{"compound": "tetragonal CaMn2Bi2", "space_group": "I4/mmm, tetragonal", "system": "at 0.5 GPa", "method": "SevenNet-0 (machine-learned potential)", "lowest optical phonon at the zone centre (negative if imaginary) [cm⁻¹]": 39.21}
{"compound": "orthorhombic MgHg2S3", "space_group": "Immm, orthorhombic", "method": "r²SCAN", "volume [Å³/atom]": 20.2}
{"compound": "monoclinic Ba2SrCu6Al3", "space_group": "C2/m, monoclinic", "method": "HISS+SOC", "energy of mixing from BaCu2Al and SrCu2Al in the R-3m structure [meV/atom]": 2.619}
{"compound": "rhombohedral Bi2Te3", "system": "at 6 GPa", "experiment": "Bi2Te3 (R-3m): thermal conductivity 2 W/(m K) (single crystal, 2.3e+19 carriers per cm³, in the basal plane, 300 K, n-type); Bi2Te3 (R-3m) at ambient pressure: thermal conductivity 0.016 W/(cm K), thermal conductivity 1.29 W/(m K) (single crystal, along c)", "method": "rVV10", "lowest optical phonon at the zone centre (negative if imaginary) [cm⁻¹]": 49.54, "mean lattice thermal conductivity at 300 K [W/(m K)]": 4.215, "lattice thermal conductivity across the c axis at 300 K [W/(m K)]": 3.986, "lattice thermal conductivity along the c axis at 300 K [W/(m K)]": 4.672, "mean lattice thermal conductivity at 300 K with a single isotope of each element [W/(m K)]": 4.257}
{"compound": "YCoH6", "space_group": "R-3m", "method": "r²SCAN", "static permittivity": 33.2}
{"compound": "orthorhombic NbCoMo4", "space_group": "Cmmm, orthorhombic", "method": "GGA-PBEsol", "longitudinal speed of sound in a polycrystal [km/s]": 6.042, "transverse speed of sound in a polycrystal [km/s]": 3.041, "elastic Debye temperature [K]": 412.1}
{"compound": "monoclinic Ga3AlP2N2", "space_group": "Pm, monoclinic", "method": "HSE", "theoretical band gap [eV]": 1.01}
{"compound": "rhombohedral Sc2In2Y3N7", "space_group": "R3m, rhombohedral", "method": "DFT-LDA", "remark": "doubtful: it includes the strain energy of another functional's geometry", "energy of formation [eV/atom]": -1.58}
{"compound": "trigonal Sc3C2", "space_group": "P-3m1, trigonal", "method": "DFT-LDA", "density of states within about 0.2 eV of the Fermi level [states/eV per atom]": 0.527}
{"compound": "Ba2Ta2Se2OF2", "space_group": "I4/mmm", "system": "on the lattice of Ba2V2Se2OF2", "method": "GAM", "density of states within about 0.2 eV of the Fermi level [states/eV per atom]": 0.422}
{"compound": "rhombohedral Ga5N2P2As", "space_group": "R3m, rhombohedral", "method": "TM", "density of states within about 0.2 eV of the Fermi level [states/eV per atom]": 0.055}
{"compound": "tetragonal ScSb2", "space_group": "I4/mcm, tetragonal", "method": "HSEsol", "theoretical band gap [eV]": 0.00}
{"compound": "monoclinic SrCa4CdS6", "space_group": "C2/m, monoclinic", "method": "HISS+SOC", "theoretical smallest direct gap [eV]": 4.283, "hole mass (harmonic mean over directions) [m_e]": 0.637}
{"compound": "cubic CdHg3S4", "space_group": "P-43m, cubic", "method": "r²SCAN", "energy of formation [eV/atom]": -0.34}
{"compound": "cubic TaNb", "space_group": "Fd-3m, cubic", "method": "RPA@r2SCAN", "remark": "doubtful: it includes the strain energy of another functional's geometry", "energy of formation [eV/atom]": 0.00}
{"compound": "cubic Mg3HgS4", "space_group": "P-43m, cubic", "system": "+3% biaxial strain in the (110) plane", "method": "GGA-PBEsol", "lowest optical phonon at the zone centre (negative if imaginary) [cm⁻¹]": 55.99, "mean electronic relative permittivity": 5.184, "long-wavelength refractive index (mean over directions)": 2.277}